DFT results

LiGe<sub>2</sub> (space group No. 166), uniaxial strain ε = +3% along [0001]; r²SCAN; volume: 20.3 Å³/atom